Calculated properties

ωB97M-V//r2SCAN+rVV10 predicts that the reaction Zr* + F* + Hacnac(g) → Zr(acnac)* + HF(g) (acnac = 4-iminopent-2-en-2-olate) at a top Zr atom (originally bonded to 6 F) on β-ZrF$_{4}$ (100) facet (1.54 nm² cell) (remark: not checked against measurements) has a ΔE$_{uptake}$ of the ligand of -1.07 eV. RPBE//r2SCAN+rVV10 gives the reaction Zr(CH3COO)3* + CH3COOH(g) → Zr(CH3COO)4* + H* (on O) at a top Zr atom (originally bonded to 6 O) on uncovered monoclinic ZrO$_{2}$ ($\bar{1}$11) (1.33 nm² cell) (remark: not checked against measurements; a state may be metastable) a ΔE$_{uptake}$ of the ligand of 0.78 eV.